Simulation summary

| Crystal | Space group | System | Method | Remark | Result |
|---|---|---|---|---|---|
| TaN | P-62m | P trapped at a vacancy of N, P next to 5 Ta and 2 N, including the vacancy's formation, P taken from P2 gas, removed N referred to the pure element | r2SCAN | not checked against measurements | solution energy (without zero-point energy) 3.41 eV; solution energy (with zero-point energy) 3.48 eV |
| monoclinic HfO<sub>2</sub> | P2<sub>1</sub>/c | complex of interstitial N and a Ta-on-Hf substitution, charge -3, spin 1/2, about C1 symmetry, nucleus: Hf with 7 O at 2.04 to 2.65 Å and 1 N at 2.14 Å, 3.02 Å from the atom with the most spin | PBEsol on HSE06 geometries | - | net spin on the atom (in its Voronoi cell) 0.058 electrons |